{"formula": "BaMgZn₂", "sg": "R3m", "case": "uniaxially strained by +2% along [0001]", "xc": "DFT-HSE06", "DOS near E_F (about ±0.2 eV) [states/eV per atom]": 0.584, "average Fermi velocity [10⁵ m/s]": 4.935, "strain energy [meV atom⁻¹]": 1.321, "σ_uniaxial (tensile > 0) [GPa]": 0.714}
{"formula": "MoBiF6", "sg": "R-3", "xc": "HSE06+BSE", "exciton binding energy (lowest direct state) [eV]": 3.418, "E_opt (first bright exciton) [eV]": 2.895}
{"formula": "COSe", "sg": "R3m", "case": "under 4 GPa pressure", "xc": "rev-vdW-DF2", "average electron effective mass [m_e]": 1.39}
{"formula": "Nb3MoN2", "sg": "P3m1", "xc": "DFT-HSE06", "minimum optical phonon frequency ω_min at the Γ point (imaginary modes negative) [cm⁻¹]": 60.49}
{"formula": "WCr3P6Sb2", "sg": "Cm", "xc": "SevenNet-l3i5 (machine-learned potential)", "mean atomic volume [Å³ per atom]": 15.2}
{"formula": "PbZn₄Se₅", "sg": "I-4m2", "xc": "MS0", "average electron effective mass [m_e]": 0.50}
{"formula": "BiSF", "sg": "P3m1", "xc": "r2SCAN+D3(BJ)", "hole effective mass (harmonic mean over directions) [m_e]": 0.907, "median energy of optical transitions [eV]": 4.909}
{"formula": "Au₂InSn", "sg": "P4/mmm", "case": "same cell size and shape as Au₂AgSn", "xc": "TM", "remark": "doubtful", "average Fermi velocity [10⁵ m/s]": 8.983}